Computed values

Calculations on Re<sub>4</sub>CN in P-6m2 with DFT-PBEsol yield a density of 18.81 g/cm³, an energy above competing phases of 8 meV/atom and a states at Fermi level of 0.28 per eV per atom. With DFT (r2SCAN), we obtain for CsBaSrLaMg8Al8N16 in I-4 a shear modulus of 86 GPa and a Young's modulus of 212 GPa. With hybrid DFT (HSE06), we obtain for K<sub>2</sub>AgTaTe<sub>2</sub>Se<sub>2</sub> in Fdd2 a computed band gap of 2.26 eV. Calculations on Lu<sub>3</sub>Pd in Pnma with r2SCAN+rVV10 yield a density of 10.52 g/cm³, an energy above competing phases of 14 meV/atom, a cohesive energy of 5.03 eV/atom and a states at Fermi level of 0.94 per eV per atom.